DFT results

At the PET-OMat-S (machine-learned potential) level, In2GaP3 (space group Imm2) (under uniaxial strain of -0.8% in the [001] direction) shows a strain energy per atom of 0.317 meV/atom and an axial stress under uniaxial loading (tensile positive) of -0.506 GPa.